First-principles data

1. Mg₄Si₃GeP₂As₆ [P1]: r2SCAN electron effective mass 0.35 m0
2. InSbS [C2/m], sheet, thickness of 4 layers: r2SCAN+D3(BJ) electron effective mass 0.21 m0
3. cubic CsCdCl₃ [Pm-3m]: PBEsol electron effective mass 0.24 m0
4. CsRbI₂Cl₁₂ [R-3m]: LDA (remark: doubtful) electron effective mass 0.39 m0
5. Ga₂Al₃PAs₄ [R3m]: r2SCAN electron effective mass 0.16 m0
6. CaTeMoO6 [P-421m]: rev-vdW-DF2 electron effective mass 1.54 m0
7. WO₂Cl₂ [Cc], sheet, thickness of 3 layers: rVV10 electron effective mass 0.52 m0
8. Th2S2SeH2 [R-3m], sheet, 3 layers: HSEsol (remark: doubtful: the result may have an error that comes from the set-up or the analysis) electron effective mass 0.60 m0